Computed values

| Formula | Case | Theory | Remark | Lower-bound estimate of the decadic logarithm of the uptake-rate ratio of TiN(100) to Si3N4 at 350 °C | Upper estimate of the log10 relative uptake rate, TiN (100) versus Si3N4, at 350 °C |
|---|---|---|---|---|---|
| bare TiN(100) versus amorphous Si3N4 with 4.3 NH2 and 4.3 NH per nm² | initial uptake of RuO4 after the inhibitor benzotriazole (100 Pa; a full layer wherever it stays), precursor at 10 Pa | transition-state theory on rev-vdW-DF2//r2SCAN+rVV10 (no better than guessing on published processes) | this method missed its lab check on sticking probabilities; first steps on ideal surfaces, not a film's selectivity; one patch of a glass that a learned potential made; the limits are for a further step that takes 1 s or no time; the slab has a lower form; this approach missed its lab check on selectivity; uptake on Si3N4 may be too low; uptake on TiN(100) is rough | 0.5 | 2.3 |